Simulation summary

Task: estimate the HSE06 on r²SCAN+rVV10 geometries result for rock salt Al0.67Sc0.33N with Hf on 4.17% of the cation sites and C on 4.17% of the anion sites (stress-free, one quasi-random Al30Sc16Hf2C2N46 cell) (remark: this method missed its lab check).
Answer: calculated energy band gap (counting any defect levels) 2.05 eV

Q: What does PBEsol give for NaCl-type CaO with 2 Mg substituted for Ca per 16 formula units (one quasi-random cell, stress-free, space group Fmmm) (remark: not checked against measurements)?
A: The calculated energy band gap is 3.70 eV.

Task: estimate the DD-PBE0 on r²SCAN+rVV10 geometries result for rock-salt (B1) MgO in which 2 Mg are replaced by Zr and 2 Mg are removed, per 16 formula units (lowest-energy config. found, stress = 0, SG C2/m) (remark: not checked against measurements).
Answer: calculated energy band gap 6.68 eV

Q: What does HSE06 on r²SCAN+rVV10 geometries give for (Ta, Li) co-doped anatase TiO₂ (3 Ta_Ti + 1 Li_Ti in 16 f.u.) (Pmm2 symmetry, lowest in energy of the configurations tested, relaxed at zero stress) (remark: not checked against measurements)?
A: The calculated energy band gap is 3.67 eV.

Q: What does DD-PBE0 on r²SCAN+rVV10 geometries give for perovskite SrZrO₃:Na,F (1 Na_Sr + 1 F_O per 8 f.u.) (unstressed, most stable arrangement identified, Pm space group) (remark: not checked against measurements)?
A: The calculated energy band gap is 5.84 eV.

Q: What does HSE06 on r²SCAN+rVV10 geometries give for strontium-doped Hf₀.₅Zr₀.₅O₂ in the polar Pca2_1 phase, Sr on 3.12% of cation sites with compensating V_O on 1.56% of O sites (film orientation (001), biaxial strain +3%, one Zr₁₆Hf₁₅SrO₆₃ SQS, switching path: uniform, via Pbcm, oxygen through the cation planes)?
A: The calculated energy band gap (at the transition state) is 4.44 eV.

Q: What does PBEsol give for monoclinic P21/c Hf₀.₂₅Zr₀.₇₅O₂ with 12.5% cation-site Al doping and 3.12% of O sites vacant for charge compensation (σ = 0, single SQS configuration, Zr₂₁Hf₇Al₄O₆₂) (remark: not checked against measurements)?
A: The calculated energy band gap (counting any defect levels) is 3.65 eV.

Q: What does HSE06 on r²SCAN+rVV10 geometries give for layered hexagonal (held flat) AlN with Sr on 12.5% of the cation sites and Ti on 12.5% of the cation sites (stress-free, one quasi-random Al36Sr6Ti6N48 cell) (remark: this method missed its lab check)?
A: The calculated energy band gap (counting any defect levels) is 2.50 eV.

Task: estimate the HSE06 on r²SCAN+rVV10 geometries result for magnesium-doped Hf₀.₅Zr₀.₅O₂ in the polar Pca2_1 phase, Mg on 6.25% of cation sites with compensating V_O on 3.12% of O sites ((001) film, biaxial strain ε = +2%, one Hf₁₅Zr₁₅Mg₂O₆₂ quasirandom cell, lowest-lying unconstrained +P to −P path found, 32 f.u.).
Answer: calculated energy band gap (at the transition state) 5.70 eV

Task: estimate the HSE06 on r²SCAN+rVV10 geometries result for antipolar orthorhombic (Pbca) HfO₂ co-doped with 6.25 cat.% Y and 6.25 cat.% P (σ = 0, single SQS configuration, Hf₂₈Y₂P₂O₆₄) (remark: not checked against measurements).
Answer: calculated energy band gap (counting any defect levels) 5.54 eV

Task: estimate the HSE06 on r²SCAN+rVV10 geometries result for wurtzite GaN with Mg on 16.7% of the cation sites and Ti on 16.7% of the cation sites ((0001) film at +2% biaxial strain, one quasi-random Ga32Mg8Ti8N48 cell, uniform polarization reversal through the layered hexagonal structure).
Answer: calculated energy band gap (at the transition state) 2.08 eV

Task: estimate the HSE06 result for Pca2₁ ZrO₂ with Al on 3.12% and V on 3.12% of the cation sites (σ = 0, single SQS configuration, Zr₃₀AlVO₆₄) (remark: not checked against measurements).
Answer: calculated energy band gap (counting any defect levels) 3.50 eV

Q: What does HSE06 on r²SCAN+rVV10 geometries give for α-In₂Se₃-type GaInSSe₂ monolayer, atomic planes Se/Ga/S/In/Se from bottom to top (reversed form, fourfold metal above, in the cell of the polar form with fourfold metal below) (remark: not checked against measurements)?
A: The calculated energy band gap is 2.26 eV.

Task: estimate the HSE06 on r²SCAN+rVV10 geometries result for a bilayer of H-MoSTe (S-Mo-Te from the bottom) in AbA CbC stacking (sites lettered from the bottom, anions in capitals) (remark: not checked against measurements; rough, as the gap is nearly or fully closed).
Answer: calculated energy band gap 0.14 eV

Task: estimate the HSE06 on r²SCAN+rVV10 geometries result for the SnSSe-on-SnSe₂ bilayer, AbC BcA stacked, with the SnSSe layer ordered Se-Sn-S upward (stacking notation starts at the bottom, capitals mark anions, common in-plane lattice imposed on the layers) (remark: not checked against measurements).
Answer: calculated energy band gap 1.24 eV

Task: estimate the HSE06 on r²SCAN+rVV10 geometries result for a parallel bilayer of CdI₂-type ZnCl₂ on HfS₂ in AbC BcA stacking (stacking notation starts at the bottom, capitals mark anions, common in-plane lattice imposed on the layers) (remark: not checked against measurements).
Answer: calculated energy band gap 1.94 eV

Q: What does HSE06 on r²SCAN+rVV10 geometries give for wurtzite ZnS with Cd on 33.3% of the cation sites (stress-free, one quasi-random Zn32Cd16S48 cell) (remark: this method missed its lab check)?
A: The calculated energy band gap (counting any defect levels) is 2.91 eV.

Task: estimate the HSE06 on r²SCAN+rVV10 geometries result for the antipolar o-phase of ZrO₂ with space group P 2_1/b 2_1/c 2_1/a (Pbca) (lattice-matched to the polar phase's (101) plane under +1% biaxial strain, in its own preferred orientation by energy) (remark: not checked against measurements).
Answer: calculated energy band gap 5.42 eV

Q: What does HSE06 on r²SCAN+rVV10 geometries give for wurtzite GaN with Mg on 8.33% of the cation sites and Ti on 8.33% of the cation sites ((0001) film at +2% biaxial strain, one quasi-random Ga40Mg4Ti4N48 cell) (remark: this method missed its lab check)?
A: The calculated energy band gap (counting any defect levels) is 3.00 eV.

Q: What does HSE06 on r²SCAN+rVV10 geometries give for magnesium-doped ZrO₂ in the polar Pca2_1 phase, Mg on 6.25% of cation sites with compensating V_O on 3.12% of O sites (lattice-matched to the polar phase's (111) plane under +2% biaxial strain, own minimum-energy orientation, cation disorder from a single Zr₃₀Mg₂O₆₂ SQS) (remark: not checked against measurements; the best-oriented polar phase is strongly distorted)?
A: The calculated energy band gap (counting any defect levels) is 5.34 eV.

Task: estimate the rev-vdW-DF2 with spin-orbit coupling result for a bilayer of GaSe-type Ga2SSe (S-Ga-Ga-Se from the bottom) on SnS2 in AbC AccA stacking (stacking notation starts at the bottom, capitals mark anions, common in-plane lattice imposed on the layers) (remark: not checked against measurements).
Answer: calculated energy band gap 0.84 eV

Q: What does HSE06 on r²SCAN+rVV10 geometries give for a bilayer of GaSe-type Ga2SeTe (Te-Ga-Ga-Se from the bottom) on ZrSe2 in AbC BaaB stacking (stacking notation starts at the bottom, capitals mark anions, common in-plane lattice imposed on the layers) (remark: not checked against measurements)?
A: The calculated energy band gap is 0.37 eV.

Q: What does HSE06 on r²SCAN+rVV10 geometries give for polar orthorhombic (Pca21) HfO2 with Gd on 12.5% of the cation sites and compensating vacancies on 3.12% of the O sites ((111) film at 0% biaxial strain, one quasi-random Hf28Gd4O62 cell, uniform polarization reversal with the polar and spacer layers swapping roles) (remark: 4f levels left out)?
A: The calculated energy band gap (at the transition state) is 5.46 eV.

Q: What does HSE06 on r²SCAN+rVV10 geometries give for gallium-doped Hf₀.₇₅Zr₀.₂₅O₂ in the polar Pca2_1 phase, Ga on 12.5% of cation sites with compensating V_O on 3.12% of O sites (zero stress, single Hf₂₁Zr₇Ga₄O₆₂ SQS cell, homogeneous polarization switching with polar and spacer layers interchanged)?
A: The calculated energy band gap (at the transition state) is 4.73 eV.